Computed values

At the ωB97M-V//PBE0-D3(BJ) level, the gas-phase reaction Mg(Me-amd)2 + H2O → Mg(OH)(Me-amd) + HMe-amd (Me-amd: N,N'-dimethylacetamidinato) (remark: not checked against measurements) shows a ΔG (298 K, 1 bar) of 30 kJ mol⁻¹, a ΔG (500 K, 1 bar) of 16 kJ mol⁻¹ and a ΔG (700 K, 1 bar) of 2 kJ mol⁻¹.